First-principles data

Crystal  Case  Method  Remark  Harmonic wavenumber [cm-1]
a-SiO2 (4.1 OH/nm²)  band of the bend of OH bonded to Si (mixed with the motion of the slab's own bonds; the 2nd highest in wavenumber of 3 such; one mode per cell) at the reacting site after the step O-H* + O-MoCl4* → (O)2MoCl3* + HCl (earlier: MoCl5 binds at O-H and loses Cl as HCl), A_cell = 1.5 nm²  rev-vdW-DF2  such values missed their lab check in r2SCAN+rVV10; one small patch, and a learned potential made the glass; another conformer than in r2SCAN+rVV10; the product may have lower forms  834